1. ordered In$_{0.5}$Al$_{0.5}$SbN$_2$ in P3m1, #156: optB88-vdW near-Fermi-level density of states (DOS, window half-width ≈ 0.2 eV) 0.438 states/eV per atom
2. CuZnO$_2$ in R-3m, #166, at 12 GPa: DFT-PBEsol (remark: doubtful) net magnetization 0.2 μB per atom